Computed values

amorphous phase of In-Ga-Zn-O with 1:2:1 cation stoichiometry, O atom (bonded to 2 In, 1 Ga and 1 Zn at 1.81 to 2.34 Å), no defects, quench #2
functional: r2SCAN
remark: such values missed their lab check; a learned potential made the glass
C_Q(¹⁷O): -3.18 MHz
asymmetry parameter η of the electric field gradient tensor: 0.82

amorphous InGaZnO4 of low density (5.53 g/cm³), O atom (bonded to 3 In; 3.23 Å from the defect) at an O vacancy holding one H (charge +1; as H on metal; the missing O was bonded to 2 In and 1 Ga; nearest metals Ga at 2.0 Å, In at 2.1 Å, In at 2.7 Å, Ga at 3.0 Å and Zn at 3.3 Å)
functional: r2SCAN
remark: such values missed their lab check; a learned potential made the glass
C_Q(¹⁷O): 3.04 MHz
asymmetry parameter η of the electric field gradient tensor: 0.54

amorphous phase of In-Ga-Zn-O with 5:1:6 cation stoichiometry, O atom (bonded to 4 In; 3.00 Å from the defect) at an O vacancy holding one H (charge +1; as H on metal; the missing O was bonded to 3 In; nearest metals In at 2.1 Å, In at 2.3 Å, In at 2.6 Å, In at 2.9 Å and In at 3.3 Å)
functional: HSE06 on r2SCAN geometries
remark: such values missed their lab check; a learned potential made the glass
C_Q(¹⁷O): -1.80 MHz

amorphous phase of In-Ga-Zn-O with 1:1:2 cation stoichiometry, O atom (bonded to 2 Ga and 1 Zn at 1.84 to 2.15 Å), no defects, quench #3
functional: r2SCAN with semicore states
remark: such values missed their lab check; a learned potential made the glass
C_Q(¹⁷O): 4.95 MHz

amorphous phase of In-Ga-Zn-O with 4:2:3 cation stoichiometry, O atom (bonded to 2 Ga and 1 Zn; 3.84 Å from the defect) at an O vacancy holding two H (charge +2; as one H on metal and a hydroxyl; the missing O was bonded to 2 In and 2 Ga; nearest metals Ga at 1.8 Å, Ga at 2.2 Å, In at 2.4 Å, In at 2.5 Å and Zn at 3.5 Å)
functional: r2SCAN
remark: such values missed their lab check; a learned potential made the glass
C_Q(¹⁷O): 4.27 MHz
asymmetry parameter η of the electric field gradient tensor: 0.71

amorphous indium-gallium oxide (1:1 In:Ga), O atom (bonded to 1 In and 2 Ga; 3.98 Å from the defect) at interstitial H (charge -1; as a hydroxyl; nearest metals Ga at 2.4 Å, Ga at 2.5 Å, Ga at 2.5 Å, Ga at 2.8 Å and In at 2.9 Å)
functional: LAK on r2SCAN geometries
remark: such values missed their lab check; a learned potential made the glass; it may ionize in a larger cell; metals trap two of the electrons, and in HSE06 such forms are almost never as stable as charge +1; includes a lasting rearrangement of the glass
C_Q(¹⁷O): 2.69 MHz

amorphous phase of In-Ga-Zn-O with 2:1:1 cation stoichiometry, O atom (bonded to 1 In, 1 Ga and 2 Zn; 3.04 Å from the defect) at interstitial H (charge -1; as H on metal; nearest metals In at 1.7 Å, In at 2.1 Å, Zn at 2.5 Å, In at 3.2 Å and In at 3.4 Å)
functional: LAK on r2SCAN geometries
remark: such values missed their lab check; a learned potential made the glass; usually not the lowest form at this charge; includes a lasting rearrangement of the glass
C_Q(¹⁷O): 3.54 MHz

amorphous indium-zinc oxide (2:1 In:Zn), O atom (bonded to 5 In; 3.56 Å from the defect) at interstitial H (charge +1; as a hydroxyl; nearest metals Zn at 2.3 Å, In at 2.6 Å, In at 2.6 Å, Zn at 2.6 Å and In at 2.9 Å)
functional: r2SCAN
remark: such values missed their lab check; a learned potential made the glass
C_Q(¹⁷O): 3.13 MHz
asymmetry parameter η of the electric field gradient tensor: 0.55

amorphous phase of In-Ga-Zn-O with 2:2:1 cation stoichiometry, O atom (bonded to 3 In and 1 Zn; 3.62 Å from the defect) at interstitial H (charge +1; as a hydroxyl; nearest metals Ga at 2.5 Å, In at 2.7 Å, Ga at 2.8 Å, Zn at 2.8 Å and In at 2.9 Å)
functional: LAK on r2SCAN geometries
remark: such values missed their lab check; a learned potential made the glass
C_Q(¹⁷O): -2.49 MHz

amorphous phase of In-Ga-Zn-O with 3:1:2 cation stoichiometry, O atom (bonded to 2 In and 1 Ga; 2.63 Å from the defect) at an O vacancy holding one H (charge +1; as H on metal; the missing O was bonded to 3 In and 1 Zn; nearest metals Zn at 1.8 Å, In at 2.1 Å, In at 2.5 Å, In at 2.6 Å and Zn at 3.6 Å)
functional: HSE06 on r2SCAN geometries
remark: such values missed their lab check; a learned potential made the glass
C_Q(¹⁷O): 4.86 MHz

amorphous indium-zinc oxide (1:3 In:Zn), O atom (bonded to 4 Zn; 3.72 Å from the defect) at an O vacancy holding two H (charge 0; as two H on metals; the missing O was bonded to 2 In and 2 Zn; nearest metals Zn at 1.9 Å, Zn at 2.3 Å, In at 2.4 Å, In at 2.6 Å and Zn at 2.7 Å)
functional: LAK on r2SCAN geometries
remark: such values missed their lab check; a learned potential made the glass; includes a lasting rearrangement of the glass
C_Q(¹⁷O): -0.42 MHz

amorphous In-Ga oxide (In:Ga = 3:1), O atom (bonded to 4 In; 2.87 Å from the defect) at an O vacancy (charge 0; the missing O was bonded to 4 In; nearest metals In at 1.8 Å, In at 2.2 Å, In at 2.3 Å, In at 2.4 Å and Ga at 3.6 Å)
functional: r2SCAN
remark: such values missed their lab check; a learned potential made the glass
C_Q(¹⁷O): 3.00 MHz
asymmetry parameter η of the electric field gradient tensor: 0.34